With HSE06 hybrid DFT, we obtain for the (100) surface plane of TiCoPtGa [I-4m2] (9.6 Å film) (remark: doubtful: it includes the strain energy of another functional's geometry) a specific surface energy of 2.53 J m-2.
Calculations on the (100) surface plane of VPd2NiGe2 [P2_1/m] (18.6 Å film) with optPBE-vdW (remark: doubtful: it includes the strain energy of another functional's geometry) yield a specific surface energy of 0.96 J m-2.